First-principles data

With PBEsol, we obtain for In2Bi in Fm-3m (remark: doubtful: differences from other cells or methods may come from unequal k-meshes, smearings or other settings; without LO-TO splitting) a top zone-centre optical mode of 91 cm-1.

With SG4, we obtain for Sc2Ti2Ir3 in R-3m an electronic density of states near the Fermi level (within about 0.2 eV) of 0.458 states/eV per atom.